DFT results

YB6 in Pm-3m / r²SCAN / cell volume per atom: 9.8 Å³ per atom
tetragonal Mn-Pd compound MnPd₃ in I4/mmm / r²SCAN / cell volume per atom: 14.9 Å³ per atom